Computed values

We ran PET-MAD, Reuss's bound at 300 K, on a structure that the potential relaxed and DFT didn't on tetragonal MgF₂ and found that its B_0 is 98 GPa. In the lab, MgF2 (P42/mnm) shows a bulk modulus of 99.63 GPa (rutile, single crystal, 298 K, isothermal, Hill average from single-crystal constants, ultrasonic pulse). When MgCu2-type GdAl₂ is calculated with vdW-DF2, the B_0 is 68 GPa. Experimentally, it has a bulk modulus of 78 GPa. When GdIn₃ (#221) is calculated with DFT-PBE, the lattice parameter along the a axis is 4.678 Å. Experiment gives it a = 4.606 Å (powder, 297 K, X-ray diffraction). When CeRu₄Sb₁₂ (#204) is calculated with HSE06, corrected for spin-orbit coupling, the E_f is -0.49 eV/atom. When Bi₂Ge₃O₉ (#176) is calculated with r²SCAN+rVV10, the B_0 is 58 GPa. When Ba (Im-3m) is calculated with r²SCAN+D3, the B_0 is 9 GPa. Measurements on Ba (Im-3m) find a bulk modulus of 10.3 GPa (300 K). When Ca₂ZnSi₂O₇ (#113) (on the r2SCAN+D4 structure) is calculated with DFT-r2SCAN, the high-frequency dielectric constant ε_∞ is 2.89. When inverse spinel NiFe₂O₄ (#74) (on the r2SCAN+U structure) is calculated with G0W0@r²SCAN, the calculated energy gap is 1.89 eV.